1. FeP4 (C2221): OFR2 E_form -0.40 eV/atom
2. PbPdPt2O6 (Cmmm): HSE06 hybrid DFT (remark: doubtful) calculated bandgap 0.53 eV
3. wurtzite ZnTe (P63mc), +2.4% biaxial strain in the (0001) plane, other dimensions held: Stillinger-Weber (force field) energy relative to the unstrained structure 12.22 meV/atom, average in-plane stress (tensile positive) 2.849 GPa
4. Hg4Cu4As3P (I4mm): DFT (PBEsol) E_form 0.12 eV/atom
5. Mg2GeSiP4 (I-4): DFT (PBEsol) bulk modulus B_0 72 GPa
6. Hf2MnIr (#225): HSE06 hybrid DFT calculated bandgap 0.00 eV
7. ScNb2Mn3 (P4/mmm): HSE06 hybrid DFT density of states within about 0.2 eV of the Fermi energy 0.567 states/eV per atom, spin polarization near E_F -14.85 %, largest on-site spin moment 3.936 μB
8. WRu3Al2 (P4/mmm), -2% biaxial strain in the (100) plane: HISS (remark: without LO-TO splitting) highest phonon wavenumber at q = 0 (without LO–TO splitting) 442 1/cm
9. TaFePtPd (#119), +2% biaxial strain in (001), no Poisson relaxation: r2SCAN meta-GGA (remark: without LO-TO splitting) highest phonon wavenumber at q = 0 (without LO–TO splitting) 170 1/cm
10. F (fluorine) (#176), under 2 GPa pressure: CAM-B3LYP calculated lowest direct band-gap energy E_dir 10.18 eV
11. Lu2B3C (#44): r2SCAN meta-GGA (remark: without LO-TO splitting) highest phonon wavenumber at q = 0 (without LO–TO splitting) 842 1/cm
12. Ca3Cd2Cu2As4 (#164), ε_biax = -1.5% in the (11-20) plane: HISS calculated lowest direct band-gap energy E_dir 1.367 eV, energy relative to the unstrained structure 3.964 meV/atom, average in-plane stress (tensile positive) -1.994 GPa